First-principles data

At the DFT-PBEsol level, a neutral Se vacancy (site 2 of 2) in trigonal Cd₄SSe₂Te (P3m1) (32-atom host supercell, chemical potentials taken from the elemental phases) (remark: doubtful: it includes the strain energy of another functional's geometry) shows an E_form of 3.42 eV.
At the DFT-PBE level, a neutral H interstitial in PdAuSn8 (C2) (30-atom cell, from the pure elements) shows an E_form of 0.71 eV.
At the DFT-PBE level, a neutral Zr vacancy in PbFCl-type zirconium oxysulfide (48-atom host supercell, chemical potentials taken from the elemental phases) shows an E_form of 9.73 eV.
At the MACE-MPA-0 (machine-learned potential) level, a neutral O vacancy in cuprite (cuprous oxide) (48-site supercell, μ_O at the O-rich limit) shows an E_form of 2.29 eV.
At the MACE-MPA-0 (machine-learned potential) level, a neutral Lu vacancy (site 2 of 2) in cubic lutetium oxide (40-site supercell, μ_O at the O-rich limit) shows an E_form of 3.31 eV.
According to MACE-MPA-0 (machine-learned potential), a neutral Si vacancy (site 5 of 5) in orthorhombic GeSi₅ (Cmc2₁) (36-site supercell, μ_Ge at the Ge-rich limit) has an E_form of 2.33 eV.
At the MACE-MPA-0 (machine-learned potential) level, neutral Bi on the Sb site in rhombohedral BiSnSbTe₄ (R3m) (28-atom host supercell, chemical potentials taken from the elemental phases) (remark: doubtful: it includes the strain energy of another functional's geometry) shows an E_form of -0.24 eV.
According to DFT-PBE, a neutral Al vacancy (site 1 of 3) in tetragonal Al₁₀CuPt₄ (I4/mmm) (30-atom host supercell, chemical potentials taken from the elemental phases) has an E_form of 2.33 eV.
According to DFT-PBEsol, neutral Ti on the Te site (next to 3 Hf) in trigonal TiHfTe₄ (P3̄m1) (24-atom host supercell, chemical potentials taken from the elemental phases) (remark: doubtful: it includes the strain energy of another functional's geometry) has an E_form of 3.41 eV.
According to r²SCAN+SOC, neutral Ga on the Sb site (next to 6 Li and 5 Zn) in monoclinic GaZn₂Li₂Sb (Pm) (36-atom host supercell, chemical potentials taken from the elemental phases) (remark: doubtful: it includes the strain energy of another functional's geometry) has an E_form of 0.74 eV.
At the DFT-PBE level, neutral Pd on the Ir site in tetragonal PdIrGe (P4/nmm) (24-atom host supercell, chemical potentials taken from the elemental phases) shows an E_form of -0.81 eV.
At the DFT-PBEsol level, a neutral Ti vacancy in a sheet of TiSSe (36-atom cell, from the pure elements) (remark: doubtful) shows an E_form of 6.14 eV.